{"formula": "1T-TaS2", "xc": "optB88-vdW", "DOS within ~0.2 eV of E_F [states/eV per atom]": 0.519, "average Fermi velocity [10⁵ m/s]": 5.113}
{"formula": "ordered Zr0.5Ti0.5PtSi", "sg": "Pmn21, no. 31", "case": "(100) face, 5.8 Å thin film", "xc": "vdW-DF-C09", "E_vac − E_F [eV]": 4.31}
{"formula": "Lu2Zn17", "sg": "R-3m, no. 166", "xc": "r²SCAN", "formation enthalpy [eV/atom]": -0.24}
{"formula": "Ti", "sg": "Fm-3m", "case": "neutral H interstitial, 27-atom cell, from the pure elements", "xc": "GGA-PBEsol", "formation energy E_f [eV]": -0.81}
{"formula": "ScGaO3", "sg": "C2/m, no. 12", "case": "(001) face, 11.7 Å thin film", "xc": "GGA-PBE", "ionization energy [eV]": 6.56}
{"formula": "β-Sn", "sg": "I41/amd, no. 141", "case": "(110) face, 12.6 Å thin film", "xc": "GGA-PBE", "γ_surf [J m⁻²]": 0.51, "observed": "Sn (I41/amd): mean surface energy 0.673 J/m² (at melting point, in vacuum, zero creep)"}
{"formula": "perovskite YTiO3", "sg": "Pnma", "case": "(001) surface, 7.8 Å film", "xc": "GGA-PBEsol", "remark": "doubtful: it includes the strain energy of another functional's geometry", "γ_surf [J m⁻²]": 1.39}
{"formula": "HfTe2", "sg": "P-3m1", "case": "sheet, 1 layer", "xc": "LDA", "DOS within ~0.2 eV of E_F [states/eV per atom]": 0.299}
{"formula": "baddeleyite-type TiO2", "case": "(100) face, 14.1 Å thin film", "xc": "r²SCAN", "γ_surf [J m⁻²]": 1.33, "observed": "TiO2 (rutile, P42/mnm): mean surface energy 2.2 J/m² (calorimetry)"}
{"formula": "LiBeAs", "sg": "P4/nmm", "xc": "GGA-PBEsol", "a-axis length [Å]": 3.728, "unit cell dimension c [Å]": 6.179, "crystallographic density D_x [g/cc]": 3.514, "mean nearest-neighbour distance [Å]": 2.432, "shortest interatomic distance d_min [Å]": 2.324, "observed": "a = 3.749, c = 6.219 Å (ZrSiS type, single crystal, X-ray diffraction), density 3.41 g/cm³ (ZrSiS type, single crystal)"}
{"formula": "ZrN", "case": "(10-10) film, ~8 Å thick", "xc": "LDA", "E_vac − E_F [eV]": 3.60}
{"formula": "Sb4S3Te3", "sg": "Cm", "case": "sheet, 1 layer", "xc": "PBE+D3(BJ)", "formation enthalpy [eV/atom]": -0.13}